Calculated properties

| Compound | Case | Theory | Remark | Energy change on adsorption of the intact molecule (negative if bound) [eV] |
|---|---|---|---|---|
| bare W(110) | HfCl4 adsorbed on a full inhibitor layer of octylphosphonic acid (bound by OctPO3H2 → PC8H18O3* + ½ H2; 5.4 per nm²), 1.48 nm² cell | rev-vdW-DF2//r2SCAN+rVV10 | not checked against measurements | -0.44 |
| bare Ru(10-10) | MoCl5 adsorbed on a full inhibitor layer of (dimethylamino)trimethylsilane (bound by SiMe3(NMe2) → SiC5H14N* + ½ H2; 2.2 per nm²), less one molecule per cell,, 0.92 nm² cell | rev-vdW-DF2//r2SCAN+rVV10 | not checked against measurements; its electronic state is in doubt; r2SCAN+rVV10's magnetism here may be an artefact; the inhibitors move aside, over an unknown barrier | -6.00 |